Calculations on rhombohedral BaAg2Pb (R-3m) (ε_[0001] = -3%, uniaxial) with DFT-PBEsol yield a mean lateral strain ε_lat of 0.497 %.
With SevenNet-0 (machine-learned potential), we obtain for rhombohedral PbSiGe2 (R3m) (remark: doubtful: it relaxed to a cell whose proportions differ from the given one's by over 8%) a bulk modulus K of 41 GPa.
With PBE0, we obtain for pre-perovskite lead titanium oxide (-0.75% equibiaxial strain in (110)) a calculated direct band gap of 4.442 eV.
In the lab, BiFeO3 (R3c) shows an ordered moment of 3.75 μB (for Fe). Calculations on tetragonal bismuth iron oxide with DFT-PBE (remark: not the ground state) yield a mean density of states in a window of roughly ±0.2 eV centred on EF of 0.170 states/eV per atom, a spin polarization ratio near the Fermi energy of -16.64 % and a maximum spin magnetic moment on a single atom of 3.402 Bohr magnetons.
With DFT-PBEsol, we obtain for tetragonal ordered Hf0.25Zr0.25Ti0.5O2 (I-4) a density ρ of 6.485 g/cm³, a mean nearest-neighbour distance of 1.894 Å, an a-axis length of 4.936 Å, a c-axis lattice parameter of 10.37 Å and an average Ti-site bond length (4 nearest neighbors) of 1.847 Å.
Calculations on tetragonal HfCo2Si2 (I4/mmm) with DFT-PBEsol yield a density ρ of 9.035 g/cm³, a mean nearest-neighbour distance of 2.342 Å, an a-axis length of 3.689 Å, a c-axis lattice parameter of 9.522 Å and an average Hf-site bond length (16 nearest neighbors) of 2.932 Å.
In experiments on InGaO3 (β-Ga2O3 type, C2/m), the band gap is 3.3 eV (approximate). With HSE06@PBE, we obtain for rhombohedral InGaO3 (R-3) a calculated electronic band gap of 3.0 eV.
Calculations on CrCl2 (Pnn2) with DFT-PBE yield a magnetization M of 0.0 Bohr magnetons per atom.